| Formula | Space group | Method | Shortest interatomic distance [Å] |
|---|---|---|---|
| Nb10Mo | C2/m | r²SCAN | 2.788 |